Computed values

the (11-20) trigonal CaGeSeO6 surface in P312, #149 (9.8 Å thin film) was studied in HSE06, where its γ_surf equals 1.00 J m-2. Measurements on B2O3 (phase not stated) find a mean surface energy of 0.096 J/m² (solid). Within PBEsol, the (010) B2O3-II surface (6.9 Å thin film) is found to have a γ_surf of 0.66 J m-2. the (100) monoclinic Ni5Fe2 surface in C2/m, #12 (15.0 Å thin film) was studied in r2SCAN (remark: doubtful: it includes the strain energy of another functional's geometry), where its γ_surf equals 2.43 J m-2. the (110) tetragonal InIrO4 surface in I41md, #109 (9.3 Å thin film) was studied in optB88-vdW (remark: doubtful: it includes the strain energy of another functional's geometry), where its γ_surf equals 1.29 J m-2.